Computed values

We ran DFT-HSE06 on Rb3LuO3 in C2/m and found that its calculated direct gap E_g^dir is 3.46 eV and its calculated density is 4.80 g/cc. When Y2Li3AsP2 in R-3m is calculated with DFT-r2SCAN, the calculated density is 3.81 g/cc, the energy relative to competing phases is 16 meV atom⁻¹ and the cohesive energy E_c is 4.16 eV atom⁻¹. When Na2BaGe4 in P1 is calculated with DFT-r2SCAN, the formation energy per atom is -0.30 eV atom⁻¹. We ran DFT-r2SCAN on V2BeO4 in Pnma and found that its formation energy per atom is -2.72 eV atom⁻¹. We ran r2SCAN+U on Mn2MgSeF4 in P-4m2 and found that its volume per atom is 16.6 Å³/atom. When CoNi5 in P-62m (double counting: fixed, kelvin: 600) is calculated with PBEsol+DMFT at 600 K with a fixed double counting, paramagnetic, the PM-state E_gap (DMFT) is 0.0 eV, the mass enhancement m*/m from DFT+DMFT is 2.3, the DMFT-calculated electronic heat capacity coefficient per f.u. is 136.1 mJ/(mol K²), the largest long-lived local moment along one axis in paramagnetic DMFT is 1.3 Bohr magnetons and the largest DMFT instantaneous local moment m_inst along the spin quantisation axis is 1.77 Bohr magnetons. When FeLuB4 in Cmmm is calculated with DFT-r2SCAN, the magnetic moment per atom is 0.24 μ_B/atom. When Ni3CuO4 in I4/mmm is calculated with DFT-r2SCAN, the maximum magnetic moment on an individual atom is 1.57 Bohr magnetons, the magnetic polarization J is 0.00 T and the energy by which FM order is favored over the best competing order is -135 meV per magnetic atom. When RbTe in P-62m is calculated with DFT-PBE, the calculated direct gap E_g^dir is 0.95 eV. When NbAcBa2O6 in P21/c is calculated with DFT-r2SCAN, the magnetic moment per atom is 0.00 μ_B/atom. We ran r2SCAN+U on Fe3O5 in P-1 and found that its maximum magnetic moment on an individual atom is 3.96 Bohr magnetons, its magnetic polarization J is 0.14 T, its magnitude of the spin polarization at the Fermi level is 21 % and its energy by which FM order is favored over the best competing order is -153 meV per magnetic atom. We ran r2SCAN+U+rVV10 on Mn4NCl5 in C2/m and found that its maximum magnetic moment on an individual atom is 4.26 Bohr magnetons, its magnetic polarization J is 0.00 T and its energy by which FM order is favored over the best competing order is -118 meV per magnetic atom. When Th3Pb2O8 in I4/mmm is calculated with DFT-HSE06, the calculated energy band gap is 3.34 eV. When Al5Ba2 in Cmcm is calculated with DFT-PBE, the formation energy per atom is -0.20 eV atom⁻¹. We ran DFT-HSE06 on BiF3 in Ama2 and found that its calculated direct gap E_g^dir is 6.78 eV. When BaBPO5 in P3121 is calculated with DFT-r2SCAN, the formation energy per atom is -2.91 eV atom⁻¹. When AlCsI4 in I-42m is calculated with r2SCAN+rVV10, the calculated density is 3.70 g/cc, the energy relative to competing phases is 32 meV atom⁻¹ and the cohesive energy E_c is 2.87 eV atom⁻¹. When Sc2ClF5 in Pm is calculated with r2SCAN+rVV10, the magnetic moment per atom is 0.00 μ_B/atom. When Al6AuGd2Si4 in R-3m is calculated with DFT-PBE, the calculated density is 5.01 g/cc, the energy relative to competing phases is 0 meV atom⁻¹, the cohesive energy E_c is 4.19 eV atom⁻¹ and the total density of states (TDOS) at E_F is 0.33 per eV per atom. We ran DFT-r2SCAN on Ba2VWO6 in Fm-3m and found that its formation energy per atom is -2.91 eV atom⁻¹. We ran DFT-r2SCAN on InAu5 in P6322 and found that its calculated density is 16.85 g/cc, its energy relative to competing phases is -2 meV atom⁻¹, its cohesive energy E_c is 3.35 eV atom⁻¹ and its total density of states (TDOS) at E_F is 0.28 per eV per atom. When Cd2BeLi3P3 in Cc is calculated with DFT-HSE06, the calculated energy band gap is 1.86 eV. When AgAs in P212121 is calculated with r2SCAN+rVV10, the volume per atom is 20.7 Å³/atom. When IrFe in P4/mmm (without spin polarization) is calculated with DFT-r2SCAN, the formation energy per atom is 0.30 eV atom⁻¹.